DFT results

C18H10Br2N2O4 (space group P2_1/c, #14), under an applied pressure of 0.5 GPa by rVV10 (remark: doubtful: the cell's symmetry or starting geometry may have kept it from a lower structure; without LO-TO splitting) -> top optical phonon 3146 cm⁻¹
Co4 Cr3 (space group I4/mmm, #139) by PET-OMat-S (machine-learned potential) (remark: doubtful: it relaxed to a cell whose proportions differ from the given one's by over 8%) -> energy of formation 0.2 eV per atom
Pd6 Sc1 Si2 (space group P-62m, #189) by DFT-PBEsol -> density of states within about 0.2 eV of the Fermi level 0.266 states/eV per atom, shear modulus (Hill average) 44.38 GPa, Young's modulus (Hill average) 122.6 GPa, elastic constant C11 248.9 GPa, elastic constant C12 181.8 GPa, elastic constant C13 140.8 GPa
Mg2Pd5Ag3Au2 (space group Cm), at 2.5 GPa by LAK -> density of states within about 0.4 eV of the Fermi level 0.314 states/eV per atom
Bi1 In1 Pd4 Sb2 (space group Cc, #9) by PET-OMat-S (machine-learned potential) -> shear modulus (Hill average) 23.53 GPa, Young's modulus (Hill average) 65.06 GPa, highest zone-centre vibration of the computed cell 194.3 cm⁻¹, energy relative to the Imm2 order -13.48 meV/atom, Poisson's ratio (Hill average) 0.382, longitudinal speed of sound in a polycrystal 3.587 km/s
1T-SnSe2 (space group P-3m1) by N12-SX -> mean electron mass 0.37 electron masses [experimental value: electron mass 0.4 m_e (trigonal)]
Ca1 O6 W1 Zr1 (space group P312, #149) by PET-OMat-S (machine-learned potential) -> shear modulus (Hill average) 46.48 GPa, Young's modulus (Hill average) 120.3 GPa, elastic constant C11 235.0 GPa, elastic constant C12 120.8 GPa, elastic constant C13 49.65 GPa, elastic constant C33 95.08 GPa
C4 Ge3 Si1 (space group P-6m2, #187), [11-20] axis strained uniaxially by -1% by GFN1-xTB (tight binding) (remark: doubtful: it relaxed to a cell whose proportions differ from the given one's by over 8%) -> volume 18 Å³ per atom
Ir1 Ni1 Si1 (space group P4/nmm, #129), under an applied pressure of 6 GPa by r2SCAN+rVV10 -> density of states within about 0.2 eV of the Fermi level 0.744 states/eV per atom
Lu3Ga2Al2N7 (space group R3m) by DFT-PBEsol -> mean electron mass 0.27 electron masses
Br2 I2 Na2 Zn1 (space group P1, #1) by PET-MAD-S 1.6 (machine-learned potential) (remark: doubtful: it relaxed to a cell whose proportions differ from the given one's by over 8%) -> volume 37 Å³ per atom
Al4 As3 In1 P2 (space group Imm2, #44) by DFT (LDA) -> hole mass (harmonic mean over directions) 0.370 m_e
Al3 B1 N1 P3 (space group Cm, #8), -1% equibiaxial strain in (010) by DFT (r2SCAN) -> longest distance from B to its first shell of neighbours 1.607 Å, strain normal to the (010) plane 0.588 %
Sb3 Sc4 Se1 (space group Pmm2, #25) by DFT-PBEsol -> volume 24 Å³ per atom
Cd1 Cl6 Sn1 (space group R-3, #148) by DFT-PBEsol -> elastic constant C33 55.90 GPa, elastic constant C44 18.21 GPa, Poisson's ratio (Hill average) 0.264, longitudinal speed of sound in a polycrystal 3.496 km/s, transverse speed of sound in a polycrystal 1.978 km/s, elastic Debye temperature 226.2 K
Co2 Ge1 Mo1 Si2 Ti3 (space group Imm2, #44) by DFT-PBEsol -> volume 13 Å³ per atom
Ge7 Si4 Sn3 (space group R3m, #160), R3m configuration, 43% heteroatomic pairs by GFN1-xTB (tight binding) -> volume 25 Å³ per atom
nickel gallate (NiGa2O4) (space group Imma, #74) by DFT-PBEsol -> net moment 0.3 μB per atom
Ag2 V1 Zn5 (space group I4/mmm, #139) by DFT-PBEsol (remark: without LO-TO splitting) -> top optical phonon 245 cm⁻¹
Au1 Nb6 V1 (space group Amm2, #38) by DFT (r2SCAN) -> density of states within about 0.2 eV of the Fermi level 0.828 states/eV per atom
Au2 Ba1 S3 Se1 Si1 (space group P1, #1), P1 configuration, 40% heteroatomic pairs by BEEF-vdW (remark: doubtful: it includes the strain energy of another functional's geometry) -> energy of formation -0.9 eV per atom
Ir4 Nb3 Ru5 (space group Pmmm, #47) by DFT (LDA) -> density of states within about 0.4 eV of the Fermi level 0.838 states/eV per atom
Co1 Cu3 Ni4 (space group Cmmm, #65), with the lattice vectors of CoNi4Ag3 by DFT-PBEsol -> net moment 0.5 μB per atom
Ga6 Pd1 (space group P4/mmm, #123) by LDA+SOC -> energy of formation -0.1 eV per atom
Au1 Pt1 S2 (space group P2/m, #10) by MACE-MPA-0 (machine-learned potential) -> volume 20 Å³ per atom
Cs2Li2RhO4 (space group Immm), +3% biaxial strain in the (001) plane by DFT-PBEsol (remark: doubtful: two programs disagree under PBEsol) -> energy relative to the unstrained cell 11.00 meV/atom
F6 Ir1 Na1 (space group R-3m, #166) by DFT (r2SCAN) -> energy of formation -2.0 eV per atom
Hg2 Li1 Te4 Tl1 (space group P1, #1) by PET-OMAD-S (machine-learned potential) -> shear modulus (Hill average) 10.42 GPa, Young's modulus (Hill average) 27.95 GPa, highest zone-centre vibration of the computed cell 354.0 cm⁻¹, energy relative to the I-42m order 1.277 meV/atom, Poisson's ratio (Hill average) 0.341, longitudinal speed of sound in a polycrystal 2.508 km/s
Co1 Cu1 Nb4 W2 (space group R-3m, #166) by DFT-PBEsol -> density of states within about 0.2 eV of the Fermi level 0.805 states/eV per atom, spin polarisation near the Fermi level 19.59 %, largest spin moment on one atom 0.985 μB
Ba1 O6 Pt1 Ru1 (space group P-31c, #163) by TM -> net moment 0.2 μB per atom
EuCo4P3 (space group P4/mmm), +2% biaxial strain in the (001) plane, other dimensions held by DFT-PBEsol -> net moment 0.9 μB per atom
Ba2 Fe2 Ni1 O6 (space group Cmce, #64) by DFT (r2SCAN) -> largest spin moment on one atom 3.840 μB